{"compound": "gaseous FeI2(CO)3", "system": "name: tricarbonyldiiodoiron", "method": "ωB97X-D3(BJ)", "remark": "a ground state's spin is unsure", "maximum C–Fe–I valence angle [deg]": 103, "angle subtended at Fe by two I atoms [deg]": 154}